Computed values

Task: estimate the DFT (r2SCAN) result for O on N's site with added H near the interface of Si3N4 on the polar faces of GaN (6.0 Å into the GaN from interface 2, the N face, (000-1), of GaN against Si3N4) (remark: one site in one model; not checked against measurements).
Answer: binding energy (positive if bound) relative to interstitial H 4.9 Å into the GaN (Fermi level at the VBM of GaN) -0.32 eV, binding energy (positive if bound) relative to interstitial H 4.9 Å into the GaN (Fermi level at mid-gap of GaN) -0.32 eV and binding energy (positive if bound) relative to interstitial H 4.9 Å into the GaN (Fermi level at the CBM of GaN) 0.40 eV